Sr2SnSb2 in P4/mbm
functional: SCAN
density of states within about 0.4 eV of the Fermi level: 0.492 states/eV per atom

NbMo3N4 in P3m1
functional: r2SCAN meta-GGA
density of states within about 0.4 eV of the Fermi level: 0.349 states/eV per atom

Hf2Ti2BiSb in I4mm, indium substituting for antimony, 1 in 5
functional: r2SCAN+D3(BJ)-ATM+SOC
density of states within about 0.4 eV of the Fermi level: 0.648 states/eV per atom

La2Ni4P3 in I-4m2
functional: r2SCAN+SOC
density of states within about 0.4 eV of the Fermi level: 0.358 states/eV per atom

SrIn5 in F-43m, neutral In interstitial, 24-atom cell
functional: DFT-LDA
density of states within about 0.4 eV of the Fermi level: 0.484 states/eV per atom

HfTiMoSi6 in P2, vanadium substituting for hafnium, 1 in 4
functional: rev-vdW-DF2
density of states within about 0.4 eV of the Fermi level: 0.306 states/eV per atom

ordered Hf0.5Ti1.5C in P63/mmc, neutral nitrogen in an interstitial position, 48-atom cell
functional: HSE06 hybrid DFT
density of states within about 0.4 eV of the Fermi level: 0.383 states/eV per atom

Y6AlSb2 in P-62m, neutral carbon in an interstitial position, 27-atom cell
functional: r2SCAN+SOC
density of states within about 0.4 eV of the Fermi level: 1.076 states/eV per atom